Computed values

Compound  Symmetry  Theory  Result
GaCuPt2  #69  DFT-HSE06  DOS within ~0.4 eV of EF 0.184 states/eV per atom
W3Ta2HfC6  #123  HISS  DOS within ~0.4 eV of EF 0.291 states/eV per atom
CaLaAlGaSi2  C2/m  DFT-r2SCAN  DOS within ~0.4 eV of EF 0.398 states/eV per atom; maximum zone-centre vibrational frequency of the computational cell 455.2 cm^-1; ΔH_mix relative to CaLaAl2Si2 (P-3m1) and CaLaGa2Si2 (P-3m1) 1.256 meV per atom
Fe4SbAs  #74  vdW-DF2  DOS within ~0.4 eV of EF 0.827 states/eV per atom; spin polarization P close to the Fermi level -26.80 %; largest local magnetic moment (spin contribution) 2.650 μ_B